Simulation summary

1. LaMoO4 (space group C2/c): HSE06 theoretical smallest direct band-gap energy E$_g$,dir 1.44 eV
2. LiGeSbTe3 (space group P3m1): HSE06 theoretical smallest direct band-gap energy E$_g$,dir 1.20 eV, theoretical band gap in the presence of spin-orbit coupling 0.64 eV